Q: What does BEEF-vdW give for TiWGeSi₃ (P4mm)?
A: The DOS near EF (about ±0.2 eV) is 0.344 states/eV per atom.

Task: estimate the DFT (LDA) result for TiZnGa₂ (C2/m).
Answer: average volume per atom 14.1 Å³/atom